Calculated properties

At the HISS level, monoclinic SrHf₁₄Si₉ [No. 12] (mid pair) shows a density of states within about 0.4 eV of the Fermi energy of 0.387 states/eV per atom.
At the DFT (r2SCAN) level, neutral Y on the Al site in trigonal Y₃Ag₂Al [No. 164] (36 atoms per supercell) shows a density of states within about 0.4 eV of the Fermi energy of 0.816 states/eV per atom.
At the hybrid DFT (HSE06) level, rhombohedral MgZr₂N [No. 160] shows a density of states within about 0.4 eV of the Fermi energy of 0.438 states/eV per atom.
At the DFT (PBEsol) level, neutral Nb on the Pd site (site 3 of 4) in tetragonal YNb₂Pd₉ [No. 123] (24 atoms per supercell) shows a density of states within about 0.4 eV of the Fermi energy of 0.509 states/eV per atom.
According to HISS, a Se atom occupying a S lattice site (site 1 of 2) in orthorhombic Sc₄S₃ [No. 65] (on 1 of 12 sublattice sites) has a density of states within about 0.4 eV of the Fermi energy of 0.421 states/eV per atom.
At the r2SCAN+SOC level, orthorhombic La₃Al₄ [No. 71] shows a density of states within about 0.4 eV of the Fermi energy of 0.860 states/eV per atom.
According to optB88-vdW, a neutral vacant Cu site in orthorhombic IrCuB [No. 43] (24 atoms per supercell) has a density of states within about 0.4 eV of the Fermi energy of 0.240 states/eV per atom.
According to r2SCAN+D3(BJ)+SOC, a neutral vacant Y site in tetragonal YPt₅As [No. 123] (28 atoms per supercell) has a density of states within about 0.4 eV of the Fermi energy of 0.377 states/eV per atom.
At the hybrid DFT (HSE06) level, tetragonal Ti₂ZnGa [No. 123] shows a density of states within about 0.4 eV of the Fermi energy of 0.602 states/eV per atom.
According to BEEF-vdW, a Hf atom occupying a La lattice site (next to 2 As, 1 P and 3 Se) in rhombohedral La₈As₃PSe₄ [No. 166] (on 1 of 16 sublattice sites) has a density of states within about 0.4 eV of the Fermi energy of 0.516 states/eV per atom.
At the r2SCAN-L level, a Hf atom occupying a U lattice site in L21 UNi₂In (on 1 of 8 sublattice sites) shows a density of states within about 0.4 eV of the Fermi energy of 1.461 states/eV per atom.
At the DFT (PBEsol) level, a Mg atom occupying an In lattice site in tetragonal Ca₅In [No. 123] (on 1 of 4 sublattice sites) shows a density of states within about 0.4 eV of the Fermi energy of 1.011 states/eV per atom.
At the r2SCAN+SOC level, In substituting for Mg in MgRh2Al [P4/mmm] (1 in 8) shows a density of states within about 0.4 eV of the Fermi energy of 0.268 states/eV per atom.
According to PBEsol+D3(BJ), cubic Li₂BeSn [No. 216] has a density of states within about 0.4 eV of the Fermi energy of 0.060 states/eV per atom.
According to vdW-DF2, Ta substituting for Nb in NbW6Mo [P4/mmm] (1 in 4) has a density of states within about 0.4 eV of the Fermi energy of 0.447 states/eV per atom.
At the BEEF-vdW level, an I atom occupying a Te lattice site (site 1 of 3) in trigonal Hf₂TiTe₆ [No. 164] (on 1 of 24 sublattice sites) shows a density of states within about 0.4 eV of the Fermi energy of 0.414 states/eV per atom.